First-principles data

| formula | case | theory | remark | log10 of the reaction rate per bond in 1/s from the Eyring equation for pure water at 80 °C | log10 of the reaction rate per bond in 1/s from the Eyring equation for pure water at 160 °C |
|---|---|---|---|---|---|
| aqueous cleavage of the Si-C bond of Si(OH)2-CH2 in the ring Si(OH)2CH2(SiH2CH2) (a cluster model of SiC or SiCO) by water | direct reaction in pure water with 3 more waters included explicitly, no intermediate adduct | ωB97M-V/C-PCM//B3LYP-D4 | this method missed its lab check; the change with temperature is unreliable | -7.6 | -5.6 |